Computed values

Within GGA-PBEsol, ordered Ge₀.₂₅Si₀.₇₅ [R3m, no. 160] (+1.6% biaxial strain in the (0001) plane) is found to have an energy relative to the unstrained cell of 6.561 meV/atom and a mean in-plane stress, positive in tension of 3.121 GPa.

Li₂AgAsS₄ [I-42m, no. 121] (+1.5% biaxial strain in the (100) plane) was studied in PET-OMat-S (machine-learned potential), where its energy relative to the unstrained cell equals 1.139 meV/atom and its mean in-plane stress, positive in tension equals 0.574 GPa.

Within PET-OMat-S (machine-learned potential), AgTlTe [Pnma, no. 62] (-0.8% biaxial strain in the (001) plane) is found to have an energy relative to the unstrained cell of 0.391 meV/atom and a mean in-plane stress, positive in tension of -0.275 GPa.

wolframite InTaO4 [P2/c] (+4.5% shear strain between [100] and [010]) was studied in AM05, where its energy relative to the unstrained cell equals 5.122 meV/atom and its shear stress equals 2.981 GPa.

Cu2HgSnS4 [I-42m] (+2% uniaxial strain along [110]) was studied in r2SCAN+SOC, where its energy relative to the unstrained cell equals 1.950 meV/atom and its uniaxial stress, positive in tension equals 1.474 GPa.

ordered Mg₀.₂₅Cd₀.₂₅Zn₀.₅Se₀.₅S₀.₅ [C2, no. 5] (-2.25% biaxial strain in the (001) plane, other dimensions held) was studied in MACE-MPA-0 (machine-learned potential), where its energy relative to the unstrained cell equals 9.757 meV/atom and its mean in-plane stress, positive in tension equals -3.029 GPa.

Within r2SCAN+D3(BJ), indium orthoniobate [Pnc2, no. 30] (-2.4% biaxial strain in the (001) plane) is found to have an energy relative to the unstrained cell of 13.10 meV/atom and a mean in-plane stress, positive in tension of -7.223 GPa.

beta-cristobalite SiO2 [I-42d] (+2.4% shear strain between [110] and [001]) was studied in MS-B86bl, where its energy relative to the unstrained cell equals 0.685 meV/atom and its shear stress equals 0.715 GPa.

Al [Fm-3m] (+1.12% shear strain between [001] and [110]) was studied in SevenNet-0 (machine-learned potential), where its energy relative to the unstrained cell equals 0.155 meV/atom and its shear stress equals 0.269 GPa.

Within PET-OMat-S (machine-learned potential), In₄AlGaN₆ [Pm, no. 6] (+2% uniaxial strain along [100], other dimensions held) is found to have an energy relative to the unstrained cell of 4.318 meV/atom and a uniaxial stress, positive in tension of 4.779 GPa.

6H-carborundum [P6₃mc, no. 186] (+1% biaxial strain in the (11-20) plane) was studied in Vashishta (force field), where its energy relative to the unstrained cell equals 2.905 meV/atom and its mean in-plane stress, positive in tension equals 4.412 GPa.

Within PET-OMAD-S (machine-learned potential), chalcopyrite zinc silicon diphosphide [I-42d, no. 122] (+2% biaxial strain in the (100) plane, other dimensions held) is found to have an energy relative to the unstrained cell of 9.198 meV/atom and a mean in-plane stress, positive in tension of 3.759 GPa.

wurtzite AlP [P63mc] (+0.8% biaxial strain in the (0001) plane) was studied in GFN1-xTB (tight binding), where its energy relative to the unstrained cell equals 1.318 meV/atom and its mean in-plane stress, positive in tension equals 1.182 GPa.

BiTeF [P63mc] (+2% biaxial strain in the (0001) plane, other dimensions held) was studied in r²SCAN, where its energy relative to the unstrained cell equals 6.741 meV/atom and its mean in-plane stress, positive in tension equals 1.856 GPa.

TiMoCu [P4/nmm] (+1.5% biaxial strain in the (100) plane, other dimensions held) was studied in PET-MAD-S 1.6 (machine-learned potential), where its energy relative to the unstrained cell equals 6.677 meV/atom and its mean in-plane stress, positive in tension equals 4.816 GPa.

Within r²SCAN, aluminium tetraoxycarbide [Cmc2₁, no. 36] (+0.75% uniaxial strain along [001]) is found to have an energy relative to the unstrained cell of 0.359 meV/atom and a uniaxial stress, positive in tension of 1.247 GPa.

CaZr2TeO8 [Cmmm] (-1.5% biaxial strain in the (001) plane) was studied in GGA-PBEsol, where its energy relative to the unstrained cell equals 5.574 meV/atom and its mean in-plane stress, positive in tension equals -4.737 GPa.

CsCdTlCl₆ [P312, no. 149] (+0.75% biaxial strain in the (0001) plane) was studied in rev-vdW-DF2, where its energy relative to the unstrained cell equals 0.399 meV/atom and its mean in-plane stress, positive in tension equals 0.190 GPa.

CsRbPb2STe2 [Cm] (+5.4% shear strain between [001] and [010]) was studied in GGA-PBEsol, where its energy relative to the unstrained cell equals 1.958 meV/atom and its shear stress equals 0.231 GPa.

InAsS [P2₁/m, no. 11] (+2.4% uniaxial strain along [100], other dimensions held) was studied in BEEF-vdW, where its energy relative to the unstrained cell equals 0.951 meV/atom and its uniaxial stress, positive in tension equals 0.572 GPa.

1T-platinum disulphide (+1.12% shear strain between [1-100] and [0001]) was studied in rev-vdW-DF2, where its energy relative to the unstrained cell equals 0.218 meV/atom and its shear stress equals 0.334 GPa.

Al₃As₂Sb [Imm2, no. 44] (+4.5% biaxial strain in the (010) plane, other dimensions held) was studied in r²SCAN, where its energy relative to the unstrained cell equals 47.48 meV/atom and its mean in-plane stress, positive in tension equals 6.163 GPa.

Within MACE-MPA-0 (machine-learned potential), CrB-type tantalum monoboride (+1.6% biaxial strain in the (001) plane) is found to have an energy relative to the unstrained cell of 11.39 meV/atom and a mean in-plane stress, positive in tension of 9.729 GPa.

Within PET-OMAD-S (machine-learned potential), In₄N₂PAs [Pm, no. 6] (+6.75% shear strain between [010] and [001]) is found to have an energy relative to the unstrained cell of 8.959 meV/atom and a shear stress of 1.978 GPa.

ordered Ga₀.₇₅Al₀.₂₅As₀.₇₅Sb₀.₂₅ [R3m, no. 160] (+2.4% shear strain between [0001] and [1-100]) was studied in GAM, where its energy relative to the unstrained cell equals 1.532 meV/atom and its shear stress equals 0.786 GPa.

Within GGA-PBEsol, Ca₂MgPAs [Cmc2₁, no. 36] (+2.4% biaxial strain in the (010) plane, other dimensions held) is found to have an energy relative to the unstrained cell of 9.939 meV/atom and a mean in-plane stress, positive in tension of 2.636 GPa.

Within PET-OMat-S (machine-learned potential), rock-salt baria [Fm-3m, no. 225] (+1% biaxial strain in the (001) plane, other dimensions held) is found to have an energy relative to the unstrained cell of 2.024 meV/atom and a mean in-plane stress, positive in tension of 1.409 GPa.

Within PET-OMat-S (machine-learned potential), HfPdNi₂Ge₂ [P4mm, no. 99] (+2% biaxial strain in the (001) plane) is found to have an energy relative to the unstrained cell of 5.160 meV/atom and a mean in-plane stress, positive in tension of 2.691 GPa.

Within r2SCAN+D3(BJ), AgAuN₄Te₂ [P-1, no. 2] (-0.75% uniaxial strain along [010]) is found to have an energy relative to the unstrained cell of 0.063 meV/atom and a uniaxial stress, positive in tension of -0.059 GPa.

ordered Mg₀.₂₅Zn₀.₂₅Cd₀.₅Te [Cm, no. 8] (-1.5% biaxial strain in the (010) plane) was studied in LDA, where its energy relative to the unstrained cell equals 3.114 meV/atom and its mean in-plane stress, positive in tension equals -1.071 GPa.

Within GGA-PBEsol, ordered Ga₀.₂₅Al₀.₇₅N [Amm2, no. 38] (+2% uniaxial strain along [100], other dimensions held) is found to have an energy relative to the unstrained cell of 5.007 meV/atom and a uniaxial stress, positive in tension of 7.497 GPa.

Within LDA, CdI2-type SiS2 [P-3m1] (+1.5% biaxial strain in the (0001) plane) is found to have an energy relative to the unstrained cell of 5.975 meV/atom and a mean in-plane stress, positive in tension of 3.560 GPa.